Calculated properties

According to HSE06, CdHg5Se3Te3 (space group #156) has a theoretical band gap of 0.00 eV.